First-principles data

Formula & Method & Remark & Result \\
\hline
P-4m2 Si3Ge(112) [diamond structure (110)] on Pmc21 AlGaN2(100) [wurtzite (11-20)] & r²SCAN+rVV10 & - & work of separation 2.45 J/m²; shortest distance across 1.78 Å; interface dipole 0.579 eV \\
tetragonal InGaSb$_{2}$(100) [zincblende (110)]/chalcopyrite AgAlTe$_{2}$(101) junction & r²SCAN+rVV10 & - & work of separation 0.510 J/m²; shortest distance across 2.70 Å; interface dipole -0.252 eV \\
Cc Cu2GeSe3(010) on Pnma Rb2ZnCl4(001) & r²SCAN+rVV10 & - & work of separation 0.248 J/m²; shortest distance across 2.48 Å; interface dipole 0.723 eV \\
hexagonal Dy(10-10)/cubic YP(100) junction & r²SCAN+rVV10 & - & work of separation 1.65 J/m²; shortest distance across 2.68 Å; contact potential -0.537 eV \\
P63/mmc BN(0001) on Pnma ThS2(001) & r²SCAN+rVV10 & - & work of separation 0.413 J/m²; shortest distance across 3.15 Å; interface dipole -0.792 eV \\
monoclinic Ni$_{3}$Sn$_{4}$(001)/C15 NdMg$_{2}$(100) junction & r²SCAN+rVV10 & - & work of separation 2.20 J/m²; shortest distance across 2.56 Å; contact potential 1.31 eV \\
cubic Li$_{2}$S(111)/tetragonal Ca$_{4}$Sb$_{2}$O(001) junction & r²SCAN+rVV10 & - & work of separation 0.487 J/m²; shortest distance across 2.80 Å; interface dipole -0.885 eV \\
P63/mmc Zr(0001) on Fm-3m BaF2(111), fit 2 & r²SCAN+rVV10 & this method failed a lab check: work of separation & work of separation 0.776 J/m² \\
I-42d MgSiAs2(101) on Fm-3m PbSe(100) & r²SCAN+rVV10 & - & work of separation 0.602 J/m²; shortest distance across 2.49 Å; interface dipole 0.749 eV \\
trigonal TiTe$_{2}$(0001)/half-Heusler YPtSb(110) junction & r²SCAN+rVV10 & this method failed a lab check: work of separation & work of separation 0.916 J/m² \\
hexagonal TaS$_{2}$(0001)/orthorhombic GeSe(100) junction & r²SCAN+rVV10 & this method failed a lab check: work of separation & work of separation 0.437 J/m² \\
monoclinic MoO$_{2}$(010)/cubic Ca(100) junction & r²SCAN+rVV10 & - & work of separation 2.37 J/m²; shortest distance across 2.13 Å; contact potential 3.39 eV \\